| Compound | Symmetry | Case | Functional | Result |
|---|---|---|---|---|
| Cu2K2S4Th | C2/m, No. 12 | at 6 GPa | hybrid DFT (HSE06) | minimum optical phonon frequency ω_min at the Γ point (imaginary modes negative) 83.71 cm-1 |
| Cd4S3Se | Amm2, No. 38 | - | DFT (r2SCAN) | minimum optical phonon frequency ω_min at the Γ point (imaginary modes negative) 36.61 cm-1; mean κ_lat (T = 300 K) 8.863 W/mK; average lattice thermal conductivity of the isotopically pure crystal at 300 K 9.117 W/mK |
| AuBaCaGa | R3m, No. 160 | on the lattice of BaCaIrGa | DFT (r2SCAN) | calculated bandgap 0.00 eV |
| half-Heusler CoGeV | - | - | DFT (r2SCAN) | elastic stiffness coefficient c44 104.0 GPa; isotropic Poisson ratio (VRH) 0.281; aggregate compressional wave velocity V_P 6.660 km/s; polycrystalline shear wave velocity 3.674 km/s; θ_D from elastic constants 510.3 K |